DFT results

compound, theory, remark, E_c − E_F at the interface [eV], E_F − E_v at the interface [eV]
R32 Ni3Se2(10-11) on Pmn21 Ag3PS4(100), r²SCAN+rVV10 with HSE06 band edges, this method failed a lab check: a barrier's change between two metals on one substrate, 0.818, 1.48